Calculated properties

Formula  Symmetry  System  Functional  Remark  Result
In4Al3P3As4  R3m  P = 4.5 GPa  SevenNet-0 (machine-learned potential)  -  atomic volume 23.9 A^3/atom
MgCdCoAs2O8  P1  -0.8% isotropic strain within the (001) plane  hybrid DFT (HSE06)  -  net magnetization 0.23 μ_B/atom
Cs2TlAlCl6  Fm-3m  -  PET-OMat-S+D3(BJ) (machine-learned potential)  -  atomic volume 31.1 A^3/atom
Pd3CuO  Pm-3m  -  BEEF-vdW  without LO-TO splitting  maximum zone-center phonon frequency (no LO-TO splitting) 512 cm-1
BaSrPd2Rh4In8  P2/m  -  hybrid DFT (HSE06)  -  D(E) averaged from about 0.4 eV below to about 0.4 eV above EF 0.405 states/eV per atom
V3Se  I-42m  on the lattice of V3S  hybrid DFT (HSE06)  -  calculated band-gap energy 0.00 eV
Mg2Sc2O5  P63/mmc  -4.5% strain along [1-100], no Poisson relaxation  HSE06+BSE  -  real part of the complex refractive index at 589 nm with excitonic effects 1.969
MgBe4SSe4  R3m  +3% isotropic strain within the (10-10) plane  DFT (r2SCAN)  -  unit cell dimension c 47.53 Å; theoretical density 3.557 g/cm3; mean nearest-neighbor separation 2.254 Å; minimum distance from Mg to its nearest neighbors 2.472 Å; longest Mg bond length in the first coordination shell 2.649 Å; out-of-plane strain normal to (10-10) -1.673 %
Mg6GaAl  P4/mmm  -  LAK  -  atomic volume 20.3 A^3/atom
AgIn5  Cmmm  -  PET-OMat-S (machine-learned potential)  doubtful: it relaxed to a cell whose proportions differ from the given one's by over 8%  formation energy from the elements 0.02 eV per atom
CeAg3Sb2  P-3m1  -  SevenNet-0 (machine-learned potential)  -  atomic volume 23.4 A^3/atom
Zr2NiGeSi  C2/m  -  DFT (PBEsol)  -  B0 161 GPa
AgIn2Br7  R-3m  -  vdW-DF-cx  -  D(E) averaged from about 0.2 eV below to about 0.2 eV above EF 0.518 states/eV per atom
Pd2Cd  P63/mmc  -  DFT (LDA)  -  D(E) averaged from about 0.2 eV below to about 0.2 eV above EF 0.353 states/eV per atom
Ni2Co4Al3  P-3m1  -  EAM (force field)  -  elastic tensor component C44 41.25 GPa; Poisson's ratio (Voigt–Reuss–Hill average) 0.357; polycrystalline longitudinal elastic wave velocity vl 5.705 km s⁻¹; transverse sound velocity vt of the polycrystalline aggregate 2.692 km s⁻¹; Debye temperature (elastic) 389.9 K
MoCu3RuNi3  Cm  -  DFT (r2SCAN)  -  atomic volume 12.0 A^3/atom